Computed values

compound; case; theory; remark; result
amorphous indium gallium oxide with an atomic In:Ga ratio of 1:5; In atom (bonded to 5 O at 2.04 to 2.23 Å), defect-free, quenched sample 5; LAK on r2SCAN geometries; "such values missed their lab check, which had only other elements; a learned potential made the glass"; ¹¹⁵In nuclear quadrupole coupling constant (C_Q) 310 MHz
free-standing (001) slab of monoclinic (P21/c) Hf0.5Zr0.5O2 with 6 cation layers; Hf and Zr in alternate planes, 2×1 cell, bare, doped with 1 Y for Hf and 1 interstitial H per 53 Å² cell, dopants in the second cation layer at the face with the lower vacuum level before doping; r2SCAN+rVV10; "not checked against measurements; includes a move of the H to the surface"; "Y solution energy with bixbyite Y2O3 and H2O as sources and monoclinic HfO2 as sink -1.010 eV per Y; doping-induced shift in the vacuum-level offset (high-E_vac side minus low-E_vac side, as assigned before doping) 1.39 eV"